{"compound": "ScHfP2", "space_group": "R-3m", "method": "DFT-HSE06", "calculated band-gap energy [eV]": 0.00}
{"compound": "RbAg2TlSe2", "space_group": "Pmma", "method": "DFT-HSE06", "calculated band-gap energy [eV]": 1.13}
{"compound": "AuCu2GaS4", "space_group": "I-42m", "system": "+2% biaxial strain in the (001) plane, other dimensions held", "method": "AM05", "calculated band-gap energy [eV]": 0.00}
{"compound": "ordered Ta0.5Nb0.5Sn2", "space_group": "#97", "system": "+1.5% biaxial strain in the (110) plane", "method": "HSE12s", "calculated band-gap energy [eV]": 0.00}
{"compound": "Ru5Pt3", "space_group": "C2/m", "system": "on the lattice of Fe5Pt3", "method": "DFT-PBEsol", "calculated band-gap energy [eV]": 0.00}
{"compound": "K3BiAs6Se12", "space_group": "#147", "system": "+1% uniaxial strain along [1-100]", "method": "DFT-HSE06", "calculated band-gap energy [eV]": 2.12}
{"compound": "C7H9NO2Se", "space_group": "#1", "system": "on the lattice of C7H9NO2S", "method": "HSE06+D3(BJ)", "calculated band-gap energy [eV]": 5.10}
{"compound": "MgZnHg2Te4", "space_group": "I-42m", "system": "+3% biaxial strain in the (001) plane", "method": "TPSSh", "calculated band-gap energy [eV]": 0.96}
{"compound": "Ti3Pt4", "space_group": "#139", "system": "on the lattice of Ti3Cu4", "method": "DFT-PBEsol", "calculated band-gap energy [eV]": 0.00}
{"compound": "thortveitite-type scandium digermanate", "system": "at 12 GPa", "method": "mBJ", "calculated band-gap energy [eV]": 6.24}
{"compound": "Mg4Sn3S7", "space_group": "#44", "system": "at 0.5 GPa", "method": "GW (G0W0 from r²SCAN)", "calculated band-gap energy [eV]": 0.62}
{"compound": "RbYbSe2", "space_group": "#194", "method": "ωB97X", "remark": "4f levels left out", "calculated band-gap energy [eV]": 7.31}